{"formula": "ZrPd6Bi", "sg": "P4/mmm", "case": "neutral Bi-on-Zr antisite, 32-atom cell", "xc": "HSE06", "average DOS within approximately ±0.4 eV of the Fermi level [states/eV per atom]": 0.354}
{"formula": "Pd2Ge", "sg": "P31m", "case": "Cu substituting for Pd (11-fold site), 1 in 18", "xc": "r2SCAN", "average DOS within approximately ±0.4 eV of the Fermi level [states/eV per atom]": 0.196}
{"formula": "CaPd2Sb", "sg": "Pnma", "xc": "r2SCAN-L", "average DOS within approximately ±0.4 eV of the Fermi level [states/eV per atom]": 0.324}
{"formula": "Y6BiSe5", "sg": "C2/m", "case": "neutral N interstitial, 36-atom cell", "xc": "HSE06", "average DOS within approximately ±0.4 eV of the Fermi level [states/eV per atom]": 0.347}
{"formula": "ScW2Al4", "sg": "I4/mmm", "xc": "AM05", "average DOS within approximately ±0.4 eV of the Fermi level [states/eV per atom]": 0.465}
{"formula": "LaAgIn5", "sg": "P4/mmm", "case": "Sr substituting for La, 1 in 4", "xc": "r2SCAN", "average DOS within approximately ±0.4 eV of the Fermi level [states/eV per atom]": 0.438}
{"formula": "HfZrTiSe6", "sg": "Cm", "xc": "LDA", "average DOS within approximately ±0.4 eV of the Fermi level [states/eV per atom]": 0.243}
{"formula": "Hf3AlN", "sg": "Cmcm", "case": "B-for-N substitution, substituted fraction x = 1/6", "xc": "HSE06", "average DOS within approximately ±0.4 eV of the Fermi level [states/eV per atom]": 0.384}
{"formula": "Ti6PdBi", "sg": "Pm-3", "case": "Sb substituting for Bi, 1 in 4", "xc": "r2SCAN+SOC", "average DOS within approximately ±0.4 eV of the Fermi level [states/eV per atom]": 1.028}
{"formula": "Y6Rh5Cu", "sg": "Cmmm", "xc": "N12", "average DOS within approximately ±0.4 eV of the Fermi level [states/eV per atom]": 0.556}
{"formula": "ordered Hf1.5Zr0.5N", "sg": "P-3m1", "case": "F-for-N substitution (next to 6 Hf), substituted fraction x = 1/12", "xc": "HSE06", "average DOS within approximately ±0.4 eV of the Fermi level [states/eV per atom]": 0.456}
{"formula": "Zr4Pd2Bi5Sb", "sg": "Fmm2", "xc": "HSE06", "average DOS within approximately ±0.4 eV of the Fermi level [states/eV per atom]": 0.451}
{"formula": "SrYMg4Pt2", "sg": "Pm", "xc": "HSE06", "average DOS within approximately ±0.4 eV of the Fermi level [states/eV per atom]": 0.464}
{"formula": "Cu2SnTe3", "sg": "Cm", "case": "I-for-Te substitution (next to 3 Cu and 1 Sn), substituted fraction x = 1/15", "xc": "PBEsol", "average DOS within approximately ±0.4 eV of the Fermi level [states/eV per atom]": 0.292}
{"formula": "Nb8Ge", "sg": "Fmmm", "xc": "r2SCAN+SOC", "average DOS within approximately ±0.4 eV of the Fermi level [states/eV per atom]": 0.948}
{"formula": "Hf6InAl", "sg": "P4/mmm", "xc": "optB88-vdW", "average DOS within approximately ±0.4 eV of the Fermi level [states/eV per atom]": 0.836}
{"formula": "Mg4CuIn", "sg": "C2/c", "case": "Li-for-Mg substitution (13-fold site), substituted fraction x = 1/16", "xc": "HSE06", "average DOS within approximately ±0.4 eV of the Fermi level [states/eV per atom]": 0.304}
{"formula": "Zr4NbCN4", "sg": "R-3m", "case": "neutral C-on-N antisite (next to 6 Zr), 30-atom cell", "xc": "HSE06", "average DOS within approximately ±0.4 eV of the Fermi level [states/eV per atom]": 0.254}
{"formula": "Zr4SnSe5Te5", "sg": "P3m1", "case": "Sb-for-Te substitution (site 5 of 5), substituted fraction x = 1/15", "xc": "HSE06+D3(BJ)", "average DOS within approximately ±0.4 eV of the Fermi level [states/eV per atom]": 0.188}
{"formula": "W6AgRh17", "sg": "C2", "xc": "r2SCAN+SOC", "average DOS within approximately ±0.4 eV of the Fermi level [states/eV per atom]": 0.684}
{"formula": "HfWTi2O8", "sg": "C222", "xc": "HSE06", "average DOS within approximately ±0.4 eV of the Fermi level [states/eV per atom]": 0.109, "spin polarisation near the Fermi level [%]": 99.26, "largest local magnetic moment (spin contribution) [μB]": 0.580}
{"formula": "LaAg4Zn", "sg": "F-43m", "xc": "r2SCAN", "average DOS within approximately ±0.4 eV of the Fermi level [states/eV per atom]": 0.444}
{"formula": "La5Zn2Sn", "sg": "I4/mcm", "case": "neutral Sn-on-Zn antisite, supercell of 32 atoms", "xc": "r2SCAN", "average DOS within approximately ±0.4 eV of the Fermi level [states/eV per atom]": 1.065}
{"formula": "Ti3Pd5", "sg": "P4/mmm", "case": "As substituting for Ti (next to 10 Pd and 4 Ti), 1 in 12", "xc": "PBEsol", "average DOS within approximately ±0.4 eV of the Fermi level [states/eV per atom]": 0.828}